AgMn4Se8 (F-43m) by hybrid DFT (HSE06) => calculated bandgap energy 0.00 eV
CaNiZn11 (C2/m) by DFT (r2SCAN) => plasma energy 5.33 eV, Fermi-surface rms average of v_F 6.82 ×10⁵ m/s, ρλ 12.7 ×10⁻¹⁶ Ω m², minimum plasma frequency 5.02 eV, maximum plasma energy ħω_p 5.85 eV, ρλ product along the best axis 11.3 ×10⁻¹⁶ Ω m²
CaIn2P2 (P63/mmc) by DFT (r2SCAN) => mean Bader atomic volume of calcium 13.8 Å3, mean Bader atomic volume of indium 24.8 Å3, mean Bader atomic volume of phosphorus 30.3 Å3
YNiGa4 (Cmcm) by DFT (r2SCAN) => density of states at the Fermi energy 0.30 per eV per atom
ScTa4Mn5 (P4/mmm) by DFT (r2SCAN) => mean imaginary part of the interband dielectric function from 800 to 2500 nm 31
Sr3LaCu4O8 (Pmc2_1) by DFT (r2SCAN) => electron DOS mass m_de 1.0 m_e, effective density of states at the conduction band edge at 300 K 2.6e+19 cm⁻³, energy separation to the next conduction band of the same spin 0.36 eV, effective mass of a hole (m*_h) 0.47 m_e, effective hole mass for density of states calculations 0.90 m_e, hole effective density of states (Nv) at 300 K 2.1e+19 cm⁻³
CuTaVS4 (Imma) by DFT (r2SCAN) => density of states at the Fermi level with spin-orbit coupling 0.33 per eV per atom, cohesive energy per atom with spin-orbit coupling (SOC) 5.02 eV/atom
K3NiPd3O8 (C2/m) by hybrid DFT (HSE06) => calculated bandgap energy 2.25 eV